Simulation summary

In2O3 (Ia-3) with W on 6.25% of the In sites (1.9×10²¹ cm⁻³), periodic array of neutral dopants, site beside 6 O, at the undoped r2SCAN lattice, site symmetry 2, no spin-orbit coupling / TASK on r2SCAN geometries (remark: the same calculation in HSE06 missed its lab check; another form is close in energy, and other methods may prefer it) / EF − EV: 4.256 eV / shift of the absorption edge to higher energy: 1.614 eV
Zn-site-doped ZnO (P63mc, [Mo]/([Mo]+[Zn]) = 6.25%, N_Mo = 2.6×10²¹ cm⁻³), periodic neutral impurities, r2SCAN lattice of the undoped host, spin-orbit coupling neglected / TASK on r2SCAN geometries (remark: the same calculation in HSE06 missed its lab check; the band is ill-defined, so it's taken as rigid; dopant states pin the Fermi level, so the carrier count is an estimate) / EF − EV: 3.489 eV / shift of the absorption edge to higher energy: 1.586 eV